Computed values

- AlSi12C12NH (P-3m1, no. 164): r2SCAN+rVV10 atomic volume 10.3 Å^3/atom
- ZnGa2GeAs4 (P-42c, no. 112): r2SCAN+rVV10 bulk modulus B 74 GPa
- Ti-Co-Ru-Al compound TiCoRu2Al2 (P3m1, no. 156): DFT (r2SCAN) enthalpy of formation -0.73 eV atom⁻¹
- titanium vanadium rhenium oxide (Ti3VRe2O) (Fd-3m, no. 227), (331) surface: DFT (r2SCAN) surface energy γ 2.71 J/m^2